Calculated properties

According to HSE06 ΔSCF on r²SCAN+rVV10 geometries, a surface Hf atom (bonded to 5 O and F, and to C of the adsorbate; 3.3 Å below the adsorbate-free surface's top heavy atom) beside intact adsorbed InMe3 on amorphous HfO2 with 6.7 F per nm² (coverage 0.84 per nm²) (remark: its lab check passed, but had no case like this; one small patch, and a learned potential made the glass; the surface is metastable, as it has a lower form; its calibration, in a metal, may not carry over; less sure for a transition metal in a compound) has a core-level Hf 4f7/2 binding energy (from the vacuum level of the adsorbate-free surface, calibrated to one measured line) of 22.67 eV.

At the HSE level, Sr on Sc's site in ScAl7N8 (space group Cm) (an ordered alloy, with the pure elements as reservoirs) (remark: a hybrid suits this metal reservoir poorly; not checked against measurements) shows a formation energy with Fermi level in mid gap of 5.39 eV, a most stable charge with Fermi level in mid gap of -1 e, a formation energy with Fermi level at valence band top (charge 0) of 6.43 eV and a formation energy with Fermi level at valence band top (charge -1) of 8.07 eV.

According to HISS, near-interfacial V_O defect containing 2 added H atoms, a-La2O3 on a-SiO2 (within non-crystalline SiO2, 6.0 Å from interface no. 1) (remark: one site in one model; the passivant doesn't stay bonded at the defect; not checked against measurements) has a binding energy (positive if bound) relative to 2 free H atoms (charge +2 before and after) of 6.53 eV.

According to RPBE, the Σ3 (112)[1-10] symmetric tilt CSL boundary in CsCl-type IrAl with Al substituted by Zn (one impurity atom per 0.88 nm²) (remark: not checked against measurements) has a segregation energy from a substitutional site in bulk IrAl (negative if bound) (most stable site) of -0.03 eV.

At the r²SCAN molecular dynamics level, the recoil ejection of Mo from the surface of surface obtained by adding 7.2 H atoms per nm² to bare Mo(110) (θ = 0° kick along the outward normal to Mo, anchored by 10 Mo-Mo and 2 Mo-H bonds, 1.11 Å below the highest atom, 0.84 nm² cell, 0 K) (remark: this method missed its lab check on differences between elements' cohesive energies; it passes close to another atom) shows a threshold recoil energy of 7.92 eV and a ratio of the threshold recoil energy to the frozen-atom removal energy of 1.04.

According to harmonic transition-state theory on r²SCAN+rVV10//rev-vdW-DF2, CHCHCHCC* → CHCHCH* + C2* on the Al/Cu-terminated η2-CuAl(001) surface, indexed with b < c < a (remark: the same calculation in rev-vdW-DF2 missed its lab check on barriers; the surface itself rearranges) has a log10 of the forward rate constant in s⁻¹ (200 °C) of 3.8, a log10 of the forward rate constant in s⁻¹ (300 °C) of 5.5, a log10 of the forward rate constant in s⁻¹ (400 °C) of 6.7 and a log10 of the backward rate constant in s⁻¹ (300 °C, per site at unit coverages) of 5.3.

According to rev-vdW-DF2, the reaction CH3CH(CH3)OH* → CH3C(CH3)OH* + H* on Ru(0001) precovered with 1.3 dmpd per nm² (1.59 nm² cell, dmpd: 2,4-dimethylpentadienyl) (remark: this method missed its lab check on clean surfaces' barriers) has an activation barrier from the adsorbed reactant of 0.82 eV.

According to harmonic transition-state theory on optB88-vdW//rev-vdW-DF2, dissociation of adsorbed NbBr5 into NbBr4* and Br* on Si-terminated NbSi2(10-12) bearing 6.5 CH3 per nm² (supercell area of 1.53 nm²) (remark: the same calculation in rev-vdW-DF2 missed its lab check on clean surfaces' barriers; the barrier may be far too high, as the path may not begin at the reactant's lowest pose; the surface itself rearranges; the layer rearranges into a higher form than its reference, and a lower one may exist; may include a further rebuilding of the surface; any barrier to entering the layer is left out; only an estimate, as no saddle converged; may be too fast, as any rise to the separated fragments isn't counted) has a log10 of the reaction probability per collision from the gas (300 °C, if the layer doesn't block it) of -6.7.

According to r²SCAN+rVV10, the reaction Ge-Se + H2O → Ge-OH + H-Se of one molecule with one Ge-Se bond in non-crystalline GeSe2 (initial state with the molecule next to one 2.34 Å bond chosen for a low-lying TS, where the attacked Ge has 4 Se neighbors and the leaving Se has 2 Ge, at 103° to that bond) (remark: a learned potential made the glass) has a Bader charge of the attacked Ge of 1.04 e, a Bader charge of the leaving Se of -0.50 e, a Bader charge of the molecule's O of -1.28 e and a Bader charge of the transferred H of 0.61 e.

At the rev-vdW-DF2 level, an ordered monolayer of the sulfonic acid C6H6O3S (R-SO3H → RSO3* + H*, R = phenyl, H* on a surface anion) on clean wz-ZnO(10-10) surface (2-molecule cell, 2.39 molecules/nm²) (remark: not checked against measurements) shows a reaction energy per molecule (from the uncoated surface and the gas, negative if favourable) of -2.95 eV and a reaction energy per area (from the uncoated surface and the gas, negative if favourable) of -7.0 eV/nm².

At the r²SCAN+rVV10 level, the band of the O-H stretch of weakly hydrogen-bonded OH bonded to Hf and Si (mixed with the O-H stretch of hydrogen-bonded OH bonded to Si; one mode per cell) at the reacting site after the step O-HfCl3* + HCOOH → O-HfCl2(O2CH)* + HCl (earlier: HfCl4 binds at O-H and loses Cl as HCl) on α-cristobalite SiO2(101) with 4.9 single silanols per nm² (1.6 nm² cell) (remark: not checked against measurements; the product may have lower forms) shows an infrared intensity (per cell, field normal to the surface) of 42 km/mol.

At the r²SCAN level, a defect pair of a substitutional aluminum impurity at the silicon site and a substitutional aluminum impurity at the silicon site in hafnon (hafnium silicate) (lowest-energy structure taken separately for each charge) (remark: the pair may not be bound; not checked against measurements) shows a relaxation volume (charge -2, Fermi level at the valence band top) of 10.8 Å³, a relaxation volume (charge -2, Fermi level at the conduction band bottom) of 2.8 Å³, a slope of the formation energy with tensile biaxial strain in the (001) plane (charge -2, Fermi level at the valence band top) of -81 meV/%, a slope of the formation energy with tensile strain under uniaxial stress along [100] (charge -2, Fermi level at the valence band top, minimum over orientations) of -39 meV/% and a slope of the formation energy with tensile strain under uniaxial stress along [100] (charge -2, Fermi level at the valence band top, maximum over orientations) of -38 meV/%.

At the r²SCAN on HSE06 geometries level, a defect pair of a substitutional yttrium impurity at the titanium site and a substitutional yttrium impurity at the titanium site in anatase titanium dioxide (space group No. 141) (charge -1, spin 1/2, about C1 symmetry, nucleus: O with 3 Ti at 1.91 to 2.01 Å, 2.59 Å from the atom with the most spin) (remark: in a test radical the isotropic part was over 25% off the all-electron value) shows an isotropic ¹⁷O hyperfine coupling a of -16.5 MHz and an axial ¹⁷O hyperfine coupling b (A∥ = a + 2b) of -10.4 MHz.

According to LDA, MgO:Be (rock salt, 4 Be_Mg in 16 f.u.) (SQS (one configuration), (111) film with in-plane parameters of NbN, SG P1, pseudocubic a ≤ b ≤ c) (remark: not checked against measurements; the rock-salt cell is probably only metastable; the rock-salt cell is far from its ideal form; for one orientation of the dopants; the film keeps a shear from its dopants' order; includes local shifts around the defects) has an ionic polarization from formal charges of 26.8 μC/cm².

According to r²SCAN, an added Ir atom in a-La2O3 (total cell charge +3, mean over cells of the lowest-energy site) (remark: this method missed its lab check; a learned potential made the glass) has a distance from Ir to its nearest atom of 1.88 Å.

At the PBEsol on r²SCAN geometries level, a substitutional iridium impurity at the titanium site in titanium diboride (TiB2) (space group No. 191) (remark: not checked against measurements; may not be converged with the cell's size) shows a solution energy (against bulk Ir and bulk Ti) of 5.12 eV.

According to r²SCAN, an In atom (bonded to 6 O; 3.80 Å from the defect) at an O vacancy holding one H (charge -1; as H on metal; the missing O was bonded to 3 In; nearest metals In at 2.1 Å, In at 2.2 Å, In at 2.3 Å, Zn at 3.1 Å and Zn at 3.2 Å) in In-Zn-O in the amorphous phase (In:Zn at. ratio 1:1) (remark: not checked against measurements; a learned potential made the glass; it may ionize in a larger cell; metals trap two of the electrons, and in HSE06 such forms are almost never as stable as charge +1; without the cell's charged background, about 0.2 eV higher per unit of positive charge; with the core hole its sign may differ) has an initial-state In 1s binding-energy shift (relative to its element's mean in the defect-free film) of -0.41 eV and an initial-state In 1s binding-energy shift (relative to the same atom without the defect) of -0.07 eV.

At the HSE level, Mn on Ga's site next to interstitial F in wurtzite GaN (space group P63mc) (charge 0, spin 3/2, about Cs symmetry, nucleus: Ga with 4 N at 1.95 to 2.05 Å and 1 F at 2.04 Å, 3.15 Å from the atom with the most spin, mean of 2 alike) (remark: the isotropic part lacks core polarization) shows a principal ⁶⁹Ga hyperfine value (smallest in size) of 13.0 MHz, a principal ⁶⁹Ga hyperfine value (middle in size) of 13.3 MHz and a principal ⁶⁹Ga hyperfine value (largest in size) of 17.5 MHz.

According to r²SCAN, a free-standing 1.19 nm thick (001) film of Mo2N (space group I41/amd) (18 atomic layers, 300 K, current along the more conductive in-plane <100> axis) (remark: not checked against measurements) has a ballistic conductance per width of 9.89 G₀/nm, a ballistic conductance per cross-sectional area of 0.644 ×10¹⁵ S/m², a ratio to the bulk's ballistic conductance per area of 0.699 and a ratio to the bulk's conductivity (at the same constant relaxation time) of 0.752.

At the r²SCAN+rVV10 level, an individual Ta atom on an uncovered InP(110) substrate (remark: this method missed its lab check on metal adatoms; a lower site may have been missed; the adatom is metastable, as it's lower once it enters or rearranges the surface; it lies within the top layers, so is no ordinary adatom) shows an adsorption energy from the free atom (negative if bound) of -5.671 eV.

At the transition-state theory with Eckart tunneling on r²SCAN-D4//ωB97X-D3(BJ) level, the gas-phase oxidative addition Mo(EtCp)2 + Si2H6 → Mo(EtCp)2(SiH3)2 (remark: the same calculation in ωB97M-V missed its lab check on rates; needs a change of spin, so may be far slower; may be far slower at low pressure; a path in another spin may be far faster) shows a log10 of the rate constant in cm³ molecule⁻¹ s⁻¹ (100 °C, triplet path, high-pressure limit) of -20.4, a log10 of the rate constant in cm³ molecule⁻¹ s⁻¹ (200 °C, triplet path, high-pressure limit) of -19.3, a log10 of the rate constant in cm³ molecule⁻¹ s⁻¹ (300 °C, triplet path, high-pressure limit) of -18.5 and a log10 of the rate constant in cm³ molecule⁻¹ s⁻¹ (400 °C, triplet path, high-pressure limit) of -18.0.

According to GGA-PBEsol, a single H adatom on Al(100) (remark: the same calculation in r2SCAN+rVV10 missed its lab check on barriers) has a hopping diffusion barrier in the easiest direction of 0.209 eV.

At the optB88-vdW on rev-vdW-DF2 geometries level, an ordered monolayer of the amine C4H11N (R-NH2 → RNH2*, R = butyl) on bare Ir(111) (3.93 molecules per nm², 1 per cell) (remark: not checked against measurements; a thicker slab probably binds a little more strongly) shows a reaction energy per molecule (from the uncoated surface and the gas, negative if favourable) of -1.52 eV.

At the DD-r²SCAN level, Ca on Zr's site next to N on O's site in monoclinic ZrO2 (space group P21/c) (in its lowest form at each charge) (remark: the supercell may bias an open shell's anisotropy; not checked against measurements) shows a slope of the formation energy with tensile biaxial strain in the (001) plane (charge +2, Fermi level at the valence band top) of -99 meV/% and a slope of the formation energy with tensile strain under uniaxial stress along [100] (charge +2, Fermi level at the valence band top) of -124 meV/%.